Simulation summary

Calculations on monoclinic (P21/c) Hf0.25Zr0.75O2 (stress-free, one quasi-random Zr24Hf8O64 cell) with r²SCAN yield a calculated band-gap energy of 4.22 eV.
Calculations on wurtzite-structure Al0.75Sc0.25N with 16.7% of its cation sites occupied by Ga ((0001)-oriented film at +3% biaxial strain, single Al28Sc12Ga8N48 special quasirandom structure) with HSE06 on r²SCAN+rVV10 geometries (remark: this method missed its lab check) yield a calculated band-gap energy (counting any defect levels) of 4.21 eV.
With HSE06 on r²SCAN+rVV10 geometries, we obtain for monoclinic (P21/c) HfO2 with Y on 12.5% of the cation sites and compensating vacancies on 3.12% of the O sites, with the dopants filling adjacent cation planes in turn, normal to the polar phase's a axis (fully relaxed Hf28Y4O62 supercell) (remark: not checked against measurements) a calculated band-gap energy (counting any defect levels) of 5.22 eV.
Calculations on layered hexagonal Ga0.75Sc0.25N alloyed with Al (33.3% of the cation sublattice), flat layers imposed (fully relaxed Ga20Al16Sc12N48 supercell, one special quasi-random structure) with HSE06 on r²SCAN+rVV10 geometries (remark: this method missed its lab check) yield a calculated band-gap energy (counting any defect levels) of 3.27 eV.
Calculations on Zn and Ti co-doped wurtzite GaN (25% and 25% of cation sites, respectively) (fully relaxed Ga24Zn12Ti12N48 supercell, one special quasi-random structure) with HSE06 on r²SCAN+rVV10 geometries (remark: this method missed its lab check) yield a calculated band-gap energy (counting any defect levels) of 2.31 eV.
Calculations on the RP-type layered perovskite Ba3Zr2O7 (epitaxial (001) film, 0% in-plane biaxial strain, I4/mmm symmetry) with DD-PBE0 on r²SCAN+rVV10 geometries (remark: not checked against measurements; functionals give different space groups) yield a calculated band-gap energy of 5.13 eV.
Calculations on Pca2_1 Hf0.5Zr0.5O2:(Y,Ti) with 6.25% Y and 3.12% Ti on the cation sublattice and 1.56% charge-compensating V_O on the O sublattice (zero stress, one Zr15Hf14Y2TiO63 SQS supercell, coherent switching path through the t-phase) with HSE06 on r²SCAN+rVV10 geometries yield a calculated band-gap energy (at the transition state) of 4.52 eV.
Calculations on polar orthorhombic (Pca21) HfO2 with Ti on 18.8% of the cation sites (stress-free, one quasi-random Hf26Ti6O64 cell, lowest unconstrained path found for polarization reversal in 32 formula units) with HSE06 on r²SCAN+rVV10 geometries (remark: the saddle is unconfirmed) yield a calculated band-gap energy (at the transition state) of 4.87 eV.
With PBEsol, we obtain for anatase TiO2 co-doped with 1 Be substituting for Ti and 2 interstitial H per 16 formula units (relaxed to zero stress, lowest-energy configuration sampled, SG P1) (remark: not checked against measurements) a calculated band-gap energy of 2.16 eV.
Calculations on wurtzite-structure Al0.75Sc0.25N with 8.33% of its cation sites occupied by Ga (zero stress, single Al32Sc12Ga4N48 SQS, lowest-energy unconstrained switching path found, 48 f.u. reversed) with HSE06 on r²SCAN+rVV10 geometries yield a calculated band-gap energy (at the transition state) of 4.03 eV.
With DD-PBE0 on r²SCAN+rVV10 geometries, we obtain for CaHfO3 (perovskite) ((110) film, biaxial ε∥ = -2%, SG Pnma) (remark: not checked against measurements) a calculated band-gap energy of 6.67 eV.
With HSE06 on r²SCAN+rVV10 geometries, we obtain for magnesium-doped tetragonal Hf0.5Zr0.5O2 (space group P42/nmc) with Mg on 6.25% of its cation sites and compensating vacancies on 3.12% of its O sites (on a (001) polar-phase template at +2% epitaxial strain, in its own energetically favored orientation, one Hf15Zr15Mg2O62 quasirandom configuration) (remark: not checked against measurements; the tetragonal cell is distorted, and is tetragonal only on average) a calculated band-gap energy (counting any defect levels) of 5.75 eV.